DFT results

When O₂Sr₃Te in P3̄m1 is calculated with MACE-MPA-0+D3(BJ) (machine-learned potential), the volume per atom is 22.7 Å³ per atom. When AsO₃Pb in Fm3̄m (under 8 GPa) is calculated with DFT-PBEsol, the frequency of the lowest Γ-point optical mode (negative values denote imaginary frequencies) is -110.2 cm-1. When BaO₉Sr₂Ti₃ in P3̄m1 (under biaxial strain of +1% in the (0001) plane, other dimensions fixed) is calculated with DFT-PBEsol, the theoretical smallest direct gap is 1.986 eV. When CIn₂Te in R3m ((0001) in-plane biaxial strain of -1%) is calculated with DFT-PBEsol, the a is 3.908 Å, the c-axis lattice parameter is 21.79 Å, the crystallographic density Dx is 6.383 g cm⁻³, the avg. NN distance rNN is 2.354 Å, the minimum first-shell distance around In is 2.172 Å and the longest In–neighbour distance in the first coordination sphere is 2.283 Å. When B₂MgO₆Zr in R3̄ (under biaxial strain of -2.25% in the (0001) plane, other dimensions fixed) is calculated with DFT-PBE (remark: doubtful), the electron effective mass m* is 2.83 m0. When SrTe2 in I4/mcm is calculated with SevenNet-0 (machine-learned potential), the c44 is 13.06 GPa, the isotropic Poisson ratio (VRH) is 0.376, the longitudinal wave velocity of the polycrystalline aggregate is 2.926 km/s, the transverse sound velocity vt of the polycrystalline aggregate is 1.304 km/s and the θD from the mean sound velocity is 133.2 K. We ran PBE+SOC on BiGeMgP in R3m and found that its Fermi velocity averaged over the Fermi surface is 6.817 10⁵ m/s. We ran PET-OMat-S (machine-learned potential) on HfZr3O8 in P-4m2 (+2.4% uniaxial strain along [110]) and found that its volume per atom is 11.6 Å³ per atom.